Simulation summary

optB88-vdW//rev-vdW-DF2 run on reaction Ru(EtCp)* → Ru* + (EtCp)* on Al-terminated RuAl(100) (remark: this method puts whole depositions too far uphill) finished: energy change of the surface reaction, each species adsorbed on its own = 1.39 eV
RPBE//rev-vdW-DF2 run on *MoCl₅ → *MoCl₄ + *Cl over Mo(110) (remark: this method puts whole depositions too far uphill) finished: energy change of the surface reaction, each species adsorbed on its own = -1.34 eV
rev-vdW-DF2 run on SiH₂Cl(ads) → SiHCl(ads) + H(ads) on TiSi(210) (Si termination, b < c < a setting) (remark: not checked against measurements) finished: energy change of the surface reaction, each species adsorbed on its own = 0.09 eV
rev-vdW-DF2//r2SCAN+rVV10 run on amorphous Al2O3 with 7.2 OH per nm², reaction O-H* + Si3H8 → O-SiH2(SiH3)* + SiH4, 1.11 nm² cell (remark: not checked against measurements; one patch of a glass that a learned potential made; other bonds change too; the slab has a lower form) finished: final-state energy with products adsorbed, relative to reactants at infinite separation = -1.54 eV, reaction energy between isolated reactants and isolated products = -1.23 eV, gaseous product desorption energy = 0.31 eV
optB88-vdW//rev-vdW-DF2 run on CH₃CH(CH₃)NCHCO(ads) → CH₃CH(CH₃)NCH(ads) + CO(ads) on Ni(111) (remark: not checked against measurements) finished: energy change of the surface reaction, each species adsorbed on its own = -0.87 eV
RPBE//r2SCAN+rVV10 run on bare Cu(110) slab, reaction H2 → H* + H*, slab cell with a surface area of 1.08 nm² (remark: not checked against measurements) finished: final-state energy with products adsorbed, relative to reactants at infinite separation = -0.08 eV
rev-vdW-DF2 run on surface step Ta(C₂H₅)(CH₃)₃Cl* + H* ⟶ Ta(CH₃)₃Cl* + C₂H₆* on Al₃Ta(110) terminated by Al (remark: this method puts whole depositions too far uphill) finished: energy change of the surface reaction, each species adsorbed on its own = -1.45 eV
r2SCAN+rVV10//rev-vdW-DF2 run on H atom transfer from adsorbed CH₃CH₂CH₂ to the Si-terminated CoSi₂(111) surface, leaving CH₃CHCH₂* (remark: not checked against measurements) finished: energy change of the surface reaction, each species adsorbed on its own = 0.32 eV
optB88-vdW//r2SCAN+rVV10 run on methylated amorphous SiO2 (a model of SiOCH), with 2.8 Si-CH3 and 1.4 OH per nm², reaction nPrCOOH → C4H7O2* + H* (by O-H scission, opening one of the surface's Si-O bonds; nPrCOOH = butanoic acid), 1.45 nm² cell (remark: not checked against measurements; one patch of a glass that a learned potential made; the slab may have a lower form) finished: final-state energy with products adsorbed, relative to reactants at infinite separation = -0.06 eV
HSE06-D3(BJ)//r2SCAN+rVV10 run on amorphous HfO₂ surface with an OH density of 6.7 nm⁻², reaction O-H* + SiH4 → O-SiH3* + H2, slab cell with a surface area of 1.19 nm² (remark: not checked against measurements; one patch of a glass that a learned potential made) finished: final-state energy with products adsorbed, relative to reactants at infinite separation = -0.47 eV, reaction energy between isolated reactants and isolated products = -0.35 eV, gaseous product desorption energy = 0.11 eV
RPBE//rev-vdW-DF2 run on SiH₃CH₃(ads) → SiH₂CH₃(ads) + H(ads) on NiSi(111) with mixed Ni/Si termination (remark: not checked against measurements) finished: energy change of the surface reaction, each species adsorbed on its own = -1.16 eV
rev-vdW-DF2 run on the reaction Mo(PF3)5* → Mo(PF3)4* + PF3* on Si-terminated Mo3Si(110) (remark: this method puts whole depositions too far uphill; a ligand is bound by another atom than usual) finished: energy change of the surface reaction, each species adsorbed on its own = -1.78 eV
r2SCAN+rVV10//rev-vdW-DF2 run on dissociation of adsorbed Cp into adsorbed cyclo[CCHCHCHCH] and an adsorbed H atom on Ir(111) (remark: not checked against measurements) finished: energy change of the surface reaction, each species adsorbed on its own = 0.56 eV
optB88-vdW//r2SCAN+rVV10 run on amorphous Ta₂O₅ surface with an OH density of 4.7 nm⁻², reaction MoCl5 → MoCl4* + Cl* at a full inhibitor layer of aniline (bound by aniline + OH* → C6H6N* + H2O; 3.9 per nm²), slab cell with a surface area of 1.27 nm² (remark: not checked against measurements; one patch of a glass that a learned potential made; other bonds change too; the slab has a lower form) finished: final-state energy with products adsorbed, relative to reactants at infinite separation = 0.31 eV
RPBE//rev-vdW-DF2 run on elementary step Pt(CH₃)(CO)* → Pt(CH₃)* + CO* on Si-terminated PtSi(011) (b < a < c setting) (remark: this method puts whole depositions too far uphill; a pose with a barely broken bond is lower) finished: energy change of the surface reaction, each species adsorbed on its own = 0.62 eV
RPBE//r2SCAN+rVV10 run on Si(110) surface with its remaining dangling bonds terminated by H, reaction Br* + H* → HBr(g) (recombinative desorption) at two bonded surface atoms (Si-Br and Ge-H), lateral cell area of 1.25 nm² (remark: not checked against measurements) finished: E_rxn to fully separated products = 1.94 eV, reaction energy, final state = products on the surface before desorption = 2.08 eV, ΔE_des of the gaseous product = -0.14 eV
r2SCAN+rVV10//rev-vdW-DF2 run on reaction SiH₂CH₃(a) → SiHCH₃(a) + H(a) on RhSi(011) in the MnP structure with Si termination (axes b < a < c) (remark: not checked against measurements) finished: energy change of the surface reaction, each species adsorbed on its own = -0.11 eV
HSE06-D3(BJ)//r2SCAN+rVV10 run on OH-terminated wz-CoO(0001), 5.7 bridge-bonded OH per nm², a model for cobalt's native oxide, reaction Ru(EtCp)2 → Ru(EtCp)* + EtCp* (Ru(EtCp)2 = bis(ethylcyclopentadienyl)ruthenium), slab cell with a surface area of 1.40 nm² (remark: not checked against measurements) finished: reaction energy to the adsorbed products relative to the separated reactants (annealed surface) = 1.09 eV
r2SCAN+rVV10 run on pristine TiN(100), reaction MoO2Cl2 → MoO2Cl* + Cl* at a full inhibitor layer of ethanethiol (bound by EtSH → C2H5S* + ½ H2; 5.0 per nm²), slab cell with a surface area of 1.78 nm² (remark: not checked against measurements; other bonds change too) finished: final-state energy with products adsorbed, relative to reactants at infinite separation = -2.08 eV
rev-vdW-DF2 run on CHCHO(ads) → HCO(ads) + CH(ads) on Ru(0001) (remark: not checked against measurements) finished: energy change of the surface reaction, each species adsorbed on its own = -0.20 eV
rev-vdW-DF2 run on reaction Mo(CH3NCH2)(N(CH3)2)* → Mo(N(CH3)2)* + CH3NCH2* on Mo/N-terminated β-Mo2N(001) (remark: this method puts whole depositions too far uphill) finished: energy change of the surface reaction, each species adsorbed on its own = 0.60 eV
HSE06-D3(BJ)//r2SCAN+rVV10 run on otherwise Cl-passivated Ge(001)-2×1 surface, reaction BH3(g) → BH2* + H* (dissociative adsorption) at the two atoms of one dimer (bare Ge and bare Ge), lateral cell area of 2.56 nm² (remark: not checked against measurements; other bonds change too) finished: E_rxn (product vs. separated reactants) = -1.70 eV
r2SCAN+rVV10//rev-vdW-DF2 run on the reaction Ir(Cp)* → Ir(cyclo[CCHCHCHCH])* + H* on Al/Ir-terminated IrAl(110) (remark: this method puts whole depositions too far uphill) finished: energy change of the surface reaction, each species adsorbed on its own = 0.12 eV
r2SCAN+rVV10 run on Si₃₂C₁₆O₄₈H₃₂ supercell representing OSG (SiCOH) with one CH₂ bridge per three oxygen bridges, reaction Si-O + H2 → Si-H + H-O of one molecule with one Si-O bond, on average for 3 bonds taken as representative (remark: this method missed its lab check on reaction energies; the glass is a bond-switching model) finished: ΔrE relative to the infinitely separated molecule and glass, negative if exoergic = 1.78 eV
rev-vdW-DF2 run on reaction Mo(OH)* → Mo* + OH* on Si-terminated tetragonal MoSi₂(112) (remark: this method puts whole depositions too far uphill) finished: energy change of the surface reaction, each species adsorbed on its own = 0.18 eV
r2SCAN+rVV10//rev-vdW-DF2 run on *SiHF₃ → *SiF₃ + *H over Rh(211) (remark: not checked against measurements; the slab's lower magnetic state isn't used) finished: energy change of the surface reaction, each species adsorbed on its own = -1.68 eV
r2SCAN on r2SCAN+rVV10 geometries run on amorphous GeO2, reaction Ge-O + H2 → Ge-H + H-O of one molecule with one Ge-O bond, mean over 3 typical bonds (remark: the same calculation in r2SCAN+rVV10 missed its lab check on reaction energies; a learned potential made the glass; reducing the cations instead may be far more favourable) finished: ΔrE relative to the infinitely separated molecule and glass, negative if exoergic = 0.47 eV
r2SCAN+rVV10//rev-vdW-DF2 run on reaction CuCl* → Cu* + Cl* on Al-terminated θ-CuAl2(001) precovered with 4.1 CH3 per nm², lateral cell area: 1.46 nm² (remark: this method puts whole depositions too far uphill; the surface itself rearranges; an adsorbed state may be short-lived; it may split as it lands; an adsorbed atom has sunk below the surface) finished: energy change of the surface reaction, each species adsorbed on its own = -0.67 eV
PBE0-D3(BJ) on r2SCAN+rVV10 geometries run on a-Hf₂Si₂O₅N₂, reaction Si-O + HF → Si-F + H-O of one molecule with one Si-O bond, at one 1.59 Å bond picked as typical, with the attacked Si bonded to 2 O and 2 N, and the leaving O to 1 Si and 1 Hf at an angle of 171° to the bond (remark: the same calculation in r2SCAN+rVV10 missed its lab check on reaction energies; a learned potential made the glass; other bonds change too; the search is unsure in glasses with a metal; the attacked bond doesn't fully break) finished: ΔrE relative to the infinitely separated molecule and glass, negative if exoergic = -0.34 eV
rev-vdW-DF2 run on surface reaction AlI₃(ads) + CoCl₂(ads) → AlClI₃(ads) + CoCl(ads) on Al/Co-terminated CoAl(110) (remark: this method puts whole depositions too far uphill; an adsorbate has partly split; the program warned about an electronic state) finished: energy change of the surface reaction, each species adsorbed on its own = 0.51 eV
optB88-vdW//rev-vdW-DF2 run on the reaction SiHF* → SiH* + F* on Si-terminated C54-TiSi2(111) precovered with 17.6 Si per nm², 1.36 nm² cell (remark: not checked against measurements; the surface itself rearranges; the layer rearranges into a lower form than its reference; an adsorbed state may be short-lived; the layer has a lower arrangement that the search missed; the search may have missed a lower arrangement of the layer) finished: energy change of the surface reaction, each species adsorbed on its own = 0.09 eV
r2SCAN+rVV10//rev-vdW-DF2 run on Cl atom transfer from adsorbed SiClN(CH₃)₂ to the Si-terminated NbSi₂(101̄2) surface, leaving SiN(CH₃)₂* (remark: not checked against measurements) finished: energy change of the surface reaction, each species adsorbed on its own = -0.33 eV